First-principles data

NaAgB2C2 (space group P-3m1) by PBEsol -> density 5.089 g/cm³, mean distance to the nearest neighbour 1.960 Å, lattice constant a 2.801 Å, lattice constant c 8.479 Å, mean distance from the Na site to its 12 nearest neighbours 2.634 Å
Pt2Te2SeS (space group P3m1) by PBE+D3(BJ) -> formation energy -0.38 eV/atom